Computed values

Compound & Space group & Method & Mass density [g cm⁻³] & Mean NN distance [Å] & Lattice parameter a [Å] & c lattice constant [Å] & Average Ga-site bond length (6 nearest neighbors) [Å] \\
\hline
Y2Sc4GaN7 & R3m & PBE & 5.118 & 2.286 & 3.267 & 55.33 & 2.227 \\